Formula  Symmetry  System  Method  Remark  Result
beta-Si₃N₄  -  O-O pair (Oᵢ–Oᵢ), total magnetization (μB): 0 for q = 0, 1 for q = -1, metastable minimum for q = 0  DD-r2SCAN  such values missed their lab check  vertical emission energy if radiative (electron capture at charge 0) 3.57 eV; vertical photoionization energy (electron release from charge -1) 6.09 eV; vertical emission energy if radiative (hole capture at charge -1) 0.86 eV; vertical photoionization energy (hole release from charge 0) 3.38 eV
antiferrodistortive SrTiO₃  -  Co on the Ti site (CoTi), spin magnetic moments of 4 and 3 μB in charge states -1 and -2, respectively  HISS  depends on the cell's size; may include a distortion of the host itself; such values missed their lab check  vertical emission energy if radiative (electron capture at charge -1) 1.01 eV; vertical photoionization energy (electron release from charge -2) 3.13 eV; vertical emission energy if radiative (hole capture at charge -2) 0.92 eV; vertical photoionization energy (hole release from charge -1) 3.05 eV
corundum (Al₂O₃)  -  Te on the O site (TeO), spin magnetic moments of 0 and 1 μB in charge states +2 and +1, respectively  HISS  such values missed their lab check  vertical emission energy if radiative (electron capture at charge +2) 3.28 eV; vertical photoionization energy (electron release from charge +1) 7.14 eV; vertical emission energy if radiative (hole capture at charge +1) 2.31 eV; vertical photoionization energy (hole release from charge +2) 6.17 eV
4H-SiC  -  Ru at an interstitial site (Ruᵢ), spin magnetic moments of 0 and 1 μB in charge states +2 and +1, respectively  r²SCAN  such energies were too low in their lab check  vertical emission energy if radiative (electron capture at charge +2) 0.69 eV; vertical photoionization energy (electron release from charge +1) 1.28 eV; vertical emission energy if radiative (hole capture at charge +1) 1.33 eV; vertical photoionization energy (hole release from charge +2) 1.92 eV
quartz-type GeO₂  -  O vacancy (VO), total magnetization (μB): 1 for q = +1, 0 for q = 0, metastable minimum for q = +1  DD-r2SCAN  one charge is never the lowest (negative U); such values missed their lab check  vertical emission energy if radiative (electron capture at charge +1) 3.37 eV; vertical photoionization energy (electron release from charge 0) 6.91 eV; vertical emission energy if radiative (hole capture at charge 0) 0.92 eV; vertical photoionization energy (hole release from charge +1) 4.45 eV
Hf1 O4 Zr1  Pc  C-H pair (C_{O}–Hᵢ), at an O site coordinated by 2 Hf and 1 Zr (mean distance 2.11 Å), magnetic moment 1 μB in charge state +2 and 0 μB in charge state +1, metastable configuration in charge state +1  HISS  it has rearranged away from the named sites; one charge is never the lowest (negative U); the host also self-traps holes; such values missed their lab check  vertical emission energy if radiative (hole capture at charge +1) 1.78 eV; vertical photoionization energy (hole release from charge +2) 4.13 eV
m-HfO₂  -  C-Si pair (CO–SiHf), 4-fold Hf-coordinated O site, mean distance 2.20 Å, total magnetic moment 1 μB for q = -1 and 0 μB for q = -2  r²SCAN  one charge is never the lowest (negative U); the host also self-traps holes; such energies were too low in their lab check  vertical emission energy if radiative (hole capture at charge -2) 1.64 eV; vertical photoionization energy (hole release from charge -1) 3.67 eV
zircon-type HfSiO₄  -  Co on the Hf site (CoHf), spin magnetic moments of 6 and 5 μB in charge states +1 and 0, respectively  HSE06  the same atoms are lower as another defect; the spin is unsure; such energies were too low in their lab check  vertical emission energy if radiative (electron capture at charge +1) 5.66 eV; vertical photoionization energy (hole release from charge +1) 1.58 eV
cubic In₂O₃  -  C-H pair (C_{O}–Hᵢ), total magnetization (μB): 0 for q = +3, 1 for q = +2, metastable minimum for q = +3  HISS  it has rearranged away from the named sites; one charge is never the lowest (negative U); such values missed their lab check  vertical emission energy if radiative (electron capture at charge +3) 0.29 eV; vertical photoionization energy (electron release from charge +2) 3.10 eV
As1 Ga1  -  Be-vacancy pair (BeGa–VGa), total magnetization (μB): 3 for q = -1, 2 for q = -2, metastable minimum for q = -1  DD-r2SCAN  the spin is unsure; the pair isn't bound at some charges; such values missed their lab check  vertical emission energy if radiative (electron capture at charge -1) 0.75 eV; vertical photoionization energy (hole release from charge -1) 0.59 eV
beta-Ga2O3  C2/m  N on O's site next to a vacancy of Ga, on the Ga site with 4 O neighbours at a mean 1.84 Å and the O site with 3 Ga neighbours at a mean 1.87 Å, net spin 1 μB at charge -1 and 0 μB at charge -2, in a metastable form at charge -1  DD-r2SCAN  one charge is never the lowest (negative U); such values missed their lab check  vertical emission energy if radiative (electron capture at charge -1) 0.62 eV; vertical photoionization energy (electron release from charge -2) 4.15 eV
Ga1 P1  -  P antisite on the Ga site (PGa), spin magnetic moments of 0 and 1 μB in charge states +2 and +1, respectively  DD-r2SCAN  such values missed their lab check  vertical emission energy if radiative (electron capture at charge +2) 0.98 eV; vertical photoionization energy (electron release from charge +1) 1.84 eV; vertical emission energy if radiative (hole capture at charge +1) 0.51 eV; vertical photoionization energy (hole release from charge +2) 1.37 eV